Computed values

An isolated sheet of 3R-niobium disulfide (4-layer slab) was studied in LDA, where its workfunction equals 6.38 eV.
Within r2SCAN, the (100) face of tetragonal VCoNiSi6 [I4mm, tetragonal] (5.4 Å thick layer) (remark: doubtful: the cell's symmetry or starting geometry may have kept it from a lower structure) is found to have a workfunction of 4.71 eV.
Within PBE, the (100) face of monoclinic GaPb2Sn2 [P2/c, monoclinic] (12.2 Å thick layer) is found to have a workfunction of 3.74 eV.
Within PBE, the (100) face of ThCr2Si2-type YIr2Si2 (8.0 Å thick layer) is found to have a workfunction of 4.38 eV.
Within r2SCAN, the (10-10) face of hexagonal niobium carbide [P63/mmc, hexagonal] (10.8 Å thick layer) is found to have a workfunction of 3.55 eV. In the lab, NbC (Fm-3m) shows a work function of 3.8 eV.
A thin film exposing the (111) face of NiAg3 (approximately 9 Å thick, with Cd on the outermost Ag sites) was studied in LDA, where its workfunction equals 4.53 eV.
The (110) face of Heusler NbRu2Al (4.3 Å thick layer) was studied in vdW-DF-cx, where its workfunction equals 4.50 eV.
The (001) surface of CrSi [P213] (9.1 Å film) was studied in PBE (remark: doubtful), where its workfunction equals 4.24 eV. Measurements on CrSi (P213) find a work function of 3.47 eV (298 K).
Within PBE, the (001) face of rock-salt zirconium carbide (9.4 Å thick layer) is found to have a workfunction of 3.94 eV. As measured, ZrC (Fm-3m) has a work function of 3.8 eV.
Within PBE, the (100) face of tetragonal platinum dialuminide [I4/mcm, tetragonal] (15.2 Å thick layer) is found to have a workfunction of 4.12 eV.
Within PBE, the (010) face of monoclinic W3Ge2Si4 [C2/m, monoclinic] (9.1 Å thick layer) is found to have a workfunction of 4.22 eV.
Within PBEsol, the (110) surface of Nb2Cr2CN [P4mm] (8.6 Å film) (remark: doubtful) is found to have a workfunction of 4.21 eV.
The (100) surface of NbPSe [Immm] (5.1 Å film) was studied in PBEsol, where its workfunction equals 4.55 eV.
Within PBE, an isolated sheet of ordered NbSe0.75S1.25 is found to have a workfunction of 5.81 eV.
The (110) face of orthorhombic ordered Hf0.5Ti0.5GeSi [F222, orthorhombic] (8.6 Å thick layer) was studied in optB88-vdW, where its workfunction equals 4.00 eV.
A thin film exposing the (001) face of silver (film thickness ~8 Å) was studied in LDA, where its workfunction equals 4.43 eV.